Simulation summary

Within r2SCAN+rVV10, Pm-3m TmAu(110) on Cmcm HfGe2(010) is found to have a work of separation of 2.55 J/m², a shortest distance across of 2.70 Å and a contact potential of -1.64 eV. the orthorhombic CuTe (001)/cubic CoSi2 (111) interface was studied in r2SCAN+rVV10, where its work of separation equals 0.440 J/m², its shortest distance across equals 2.75 Å and its contact potential equals -0.744 eV. Within r2SCAN+rVV10, Im-3m Ra(110) on Fm-3m TaN(100) is found to have a work of separation of 1.01 J/m², a shortest distance across of 2.85 Å and a contact potential of -0.678 eV. the orthorhombic Ba2ZnBi2 (010)/cubic Rb2TeCl6 (100) interface was studied in r2SCAN+rVV10, where its work of separation equals 0.314 J/m², its shortest distance across equals 3.31 Å and its interface dipole equals 0.201 eV. Within r2SCAN+rVV10, the monoclinic LaNbO4 (22-1)/tetragonal SrMoO4 (112) interface is found to have a work of separation of 1.86 J/m², a shortest distance across of 2.51 Å and an interface dipole of 0.193 eV. Within r2SCAN+rVV10, the orthorhombic Ru4Si3 (010)/cubic PdCu3 (111) interface is found to have a work of separation of 3.62 J/m², a shortest distance across of 2.35 Å and a contact potential of -0.0406 eV. Within r2SCAN+rVV10, I41/amd Sn(100) on Fm-3m TbTe(100) is found to have a work of separation of 1.37 J/m², a shortest distance across of 3.14 Å and a contact potential of 0.755 eV. Within r2SCAN+rVV10, bilayer ZrBr is found to have a work of separation of 0.279 J/m², a shear stiffness of 10.6 GPa/nm and a gap between the layers' outermost nuclei of 3.28 Å.